When Ga vacancy near the pseudomorphic Al0.5Ga0.5N/GaN(0001) interface (3.5 Å into the Al0.5Ga0.5N from interface 2, the N-face (000-1) of GaN against Al0.5Ga0.5N, site bonded to 4 N) is calculated with DFT-HSE06 (remark: one site in one model; this method missed its lab check), the isotropic HFCC (14N) of the atom with the largest spin population, charge state 0 is 10.4 MHz. We ran DFT-HSE06 on substitutional nitrogen (N_O) near the interface in an amorphous HfO2-on-InGa3Zn2O8 stack, both layers amorphous (a-InGa3Zn2O8 side, 0.6 Å from interface 1, local coordination 1 Ga + 1 Hf + 1 Zn) (remark: one site in one model; this method missed its lab check) and found that its isotropic HFCC (14N) of the atom with the largest spin population, charge state +4 is 49.9 MHz. When O interstitial near SiO2 on both polar faces of GaN (0.8 Å into the amorphous SiO2 from interface 1, the Ga face, (0001), of GaN against SiO2, bonded to 2 Ga + 1 Si at charge +1, bonded to 1 Ga + 1 Si at charge -2) is calculated with DFT-HSE06 (remark: one site in one model; the defect moves or rebonds away from this site; this method missed its lab check), the isotropic HFCC (14N) of the atom with the largest spin population, charge state +1 is 21.1 MHz. We ran DFT-HSE06 on N on O's site near the interface of amorphous Al2O3 on amorphous InGaZn4O7 (6.4 Å into the amorphous InGaZn4O7 from interface 1, at a site bonded to 1 Ga + 1 In + 2 Zn) (remark: one site in one model; this method missed its lab check) and found that its isotropic HFCC (14N) of the atom with the largest spin population, charge state 0 is 26.7 MHz. We ran DFT-HSE06 on an Al vacancy near the interface of Al2O3 on Al0.25Ga0.75N(0001) (6.0 Å into the Al0.25Ga0.75N from interface 1, the Ga face, (0001), of Al0.25Ga0.75N against Al2O3, at a site bonded to 4 N) (remark: one site in one model; the defect moves or rebonds away from this site; this method missed its lab check) and found that its isotropic HFCC (14N) of the atom with the largest spin population, charge state +4 is 31.0 MHz. When the Ga_Si substitutional defect near the Si3N4/Al0.25Ga0.75N interface, polar-face model (5.0 Å into the amorphous Si3N4 from interface 2, the N face, (000-1), of Al0.25Ga0.75N against Si3N4, at a site bonded to 4 N) is calculated with DFT-HSE06 (remark: one site in one model; this method missed its lab check), the isotropic HFCC (14N) of the atom with the largest spin population, charge state 0 is 21.4 MHz. When nitrogen substituting for oxygen together with added fluorine near the amorphous SiO2/amorphous InGaZnO4 interface (distance from interface 1 into the amorphous InGaZnO4: 3.0 Å) is calculated with DFT-HSE06 (remark: one site in one model; its depth differs with its charge; this method missed its lab check), the isotropic HFCC (14N) of the atom with the largest spin population, charge state +1 is 40.6 MHz.